r2SCAN run on TaNb5CN2 [Cm] finished: density of states within about 0.4 eV of the Fermi energy = 0.342 states/eV per atom, mixing energy relative to Ta6CN2 and Nb6CN2 in the P-31m structure = -2.405 meV/atom
LDA run on vulcanite CuTe [Pmmn, orthorhombic], neutral copper vacancy (V_Cu), supercell size: 32 atoms, chemical potential limit: Te-rich (remark: doubtful: it includes the strain energy of another functional's geometry) finished: formation energy E_f = 0.37 eV